Calculated properties

elementary step SiCl2F2* → SiCl2F* + F* at the Co/Si-terminated (110) surface of CoSi2
functional: r2SCAN+rVV10//rev-vdW-DF2
remark: the same calculation in rev-vdW-DF2 missed its lab check; DFT didn't follow the whole path
energy barrier for the surface reaction from the adsorbed initial state: 0.87 eV
E_TS − E(gas-phase reactant): 0.45 eV

reaction Cu(CH3CH(CH3)NC(CH2)NCH(CH3)CH3)* → Cu* + CH3CH(CH3)NC(CH2)NCH(CH3)CH3* on Al/Cu-terminated η2-CuAl(001) (axes b < c < a)
functional: RPBE//rev-vdW-DF2
energy barrier for the surface reaction from the adsorbed initial state: 1.05 eV